| Formula | System | Method | Si-H Wiberg bond order (bond to the leaving group) | q_IAO(central Si) [e] | Charge of the departing H atom in the intrinsic atomic orbital basis [e] | Wiberg bond order of the new Si–O bond |
|---|---|---|---|---|---|---|
| the intermediate in the aqueous oxidation of the Si-H bond of SiH-H on an edge of a ten-atom cage cut from silicon and capped with H, as on a (100) face (a cluster model of silicon) by HO2⁻ | 3 further explicit waters, etchant at 1 mol/L, multistep oxidation; at this point: adduct | ωB97M-V/SMD//B3LYP-D4 | 0.89 | 0.57 | -0.18 | 0.41 |